Computed values

Cu (Fm-3m), cleavage through a sheet of Ta on Cu sites in the (111) plane, 4.52 Ta per nm² or 1 per 4 primitive cells of the plane, neutral cell, cut between atomic planes 2.06 Å apart by PBEsol on rescaled r²SCAN geometries (remark: not checked against measurements) → change in rigid work of separation per Ta atom relative to the pure crystal 0.13 eV, rigid-block cohesive strength estimated at the separation of maximum traction in r2SCAN 24.5 GPa, relative change in cohesive strength vs. the pure crystal (estimated at the r2SCAN peak-stress separation) 3.1 %
diamond cubic silicon, interstitial vanadium, charge +2, spin 3/2, about Td symmetry, nucleus: Si with 4 Si at 2.35 to 2.36 Å, 4.53 Å from the atom with the most spin, mean of 12 alike by DD-PBE0 on HSE06 geometries (remark: the isotropic part lacks core polarization) → ²⁹Si isotropic hf coupling (A_xx + A_yy + A_zz)/3 -0.39 MHz, anisotropic HF interaction constant b for ²⁹Si (defined by A∥ = a + 2b) 0.14 MHz
InGaZnO4 with an amorphous structure, O atom (neighbours Ga at 1.81 Å (which has 3 O), Zn at 1.95 Å (4 O), In at 2.05 Å (5 O); 3.09 Å from the defect) at an O vacancy (charge +1; the missing O was bonded to 1 In, 2 Ga and 1 Zn; nearest metals Ga at 1.8 Å, Zn at 2.1 Å, In at 2.3 Å, Ga at 2.3 Å and Ga at 3.4 Å) by LAK on r²SCAN geometries (remark: not checked against measurements; a learned potential made the glass; it may ionize in a larger cell; this form is never the stable one in HSE06) → ¹⁷O isotropic hyperfine coupling constant -57.7 MHz, smallest-magnitude principal value of the ¹⁷O hyperfine tensor -49.1 MHz, principal value of A(¹⁷O) with the second-largest magnitude -49.4 MHz, largest-magnitude ¹⁷O A-tensor principal component -74.4 MHz
the gas-phase reaction Ge(NMe2)(OiPr)3 → Ge(OiPr)3 + NMe2 by a collision-limit estimate on ωB97M(2)//PBE0-D3(BJ) (remark: not checked against measurements) → log10 of the upper limit to the high-pressure-limit rate constant (s⁻¹) at 200 °C -15.6, log10 of the upper limit to the high-pressure-limit rate constant (s⁻¹) at 300 °C -9.3, log10 of the upper limit to the high-pressure-limit rate constant (s⁻¹) at 400 °C -4.9
wurtzite-structure BeO with 25% of its cation sites occupied by Mg, stress-free, one quasi-random Be36Mg12O48 cell, single domain by r²SCAN+rVV10 (remark: not checked against measurements) → d33 6.4 pm/V, d31 -2.8 pm/V, d15 -1.9 pm/V, effective thin-film piezoelectric constant d33,f, clamped in plane, along c 4.25 pm/V
Hf0.5Zr0.5O2:Sr (Pca2₁, 3.12% cation-site substitution, 1.56% of O sites vacant for charge balance), (001) film at +2% biaxial strain, one quasi-random Zr16Hf15SrO63 cell, single domain, axis 1 the long one and 3 along the polarization as counted from fluorite by r²SCAN+rVV10 (remark: not checked against measurements) → piezoelectric coefficient e33 -2.10 C/m2, piezoelectric coefficient e31 -2.85 C/m2, piezoelectric coefficient e32 -2.06 C/m2, piezoelectric coefficient e15 -0.56 C/m2, piezoelectric coefficient e24 0.42 C/m2
ReAl6 (Cmcm), Re interstitial, Re-Al dumbbell on Al's site, oriented about ⟨-112⟩ by r²SCAN + dilute-defect thermodynamics with r²SCAN vibrations (remark: not checked against measurements) → log10 of the equilibrium defect site fraction (per lattice site) at 400 °C, on-stoichiometry -17.8, base-10 logarithm of the equilibrium number of defects per lattice site at 400 °C in off-stoichiometric material with 0.2 at.% excess aluminum -24.8, base-10 logarithm of the equilibrium number of defects per lattice site at 400 °C in off-stoichiometric material with 0.2 at.% excess rhenium -9.5
freestanding Hf0.5Zr0.5O2 membrane with (112) faces and 8 cation layers, derived from the tetragonal P42/nmc polymorph, indexed on a 3.6 × 3.6 × 5.2 Å cell, Hf and Zr in alternate planes, with 2 H2O taken up on each face per 37 Å² cell by one-shot HSE06 on r²SCAN+rVV10 orbitals and geometries (remark: not checked against measurements) → energy of the parent bulk crystal relative to the bulk monoclinic (P21/c) phase 125.9 meV per cation
isolated neutral Kr–Os atom pair, lowest electronic state found, relative to the separate atoms by scalar-relativistic LDA (remark: not checked against measurements; lacks spin-orbit coupling, which matters here) → interaction potential at an internuclear distance of 3 Å -0.115 eV, interaction potential at an internuclear distance of 3.25 Å -0.115 eV
adsorbed SiHOCH(CH2N(CH3)2)(CH3) on the Si-terminated NiSi2(111) surface by rev-vdW-DF2 (remark: this method missed its lab check) → formation energy with respect to gaseous CH4, NH3, H2O, SiH4 and H2 2.90 eV
the reaction Rh(acac)(CO)2(g) + 2 Al(CH3)2Cl(g) → RhAl(s) + Al(CH3)Cl2(g) + CH3CCC(CH3)O(g) + C2H2(g) + 3 CO(g) + 4 H2(g), acac: acetylacetonate by optB88-vdW//rev-vdW-DF2 (remark: this method missed its lab check, putting depositions too far uphill) → electronic energy of reaction 6.53 eV, reaction Gibbs energy at 200 °C with all gaseous species at partial pressures of 1 bar 1.18 eV, reaction Gibbs energy at 300 °C with all gaseous species at partial pressures of 1 bar 0.26 eV, reaction Gibbs energy at 400 °C with all gaseous species at partial pressures of 1 bar -0.65 eV
polar o-phase (Pca21) HfO2 (100) film with 4 layers of metal ions and vacuum on both sides, polar axis c, with 2 H2O taken up on each face per 25 Å² cell by one-shot HSE06 on r²SCAN+rVV10 orbitals and geometries (remark: this method missed its lab check; sensitive to the arrangement of H; the k-mesh can miss a band edge) → average bulk-referenced IP of the two surfaces 6.62 eV